{"formula": "the reaction Ru(C2H5)(Cp)* → Ru(C2H5)* + (Cp)* on Ru(10-15)", "xc": "optB88-vdW//rev-vdW-DF2", "remark": "the same calculation in rev-vdW-DF2 missed its lab check", "forward activation barrier from the adsorbed reactant [eV]": 0.25}
{"formula": "reaction Mo(cyclo[C(CHCH3)CHCHCHCH])(EtCp)* → Mo(EtCp)* + cyclo[C(CHCH3)CHCHCHCH]* on Mo(110)", "xc": "r²SCAN+rVV10//rev-vdW-DF2", "remark": "the same calculation in rev-vdW-DF2 missed its lab check", "forward activation barrier from the adsorbed reactant [eV]": 0.60}
{"formula": "the reaction AlHF* → AlH* + F* on Rh(111)", "xc": "rev-vdW-DF2", "remark": "this method missed its lab check; a bond is so stretched that an adsorbate may be little more than its pieces", "forward activation barrier from the adsorbed reactant [eV]": 2.34}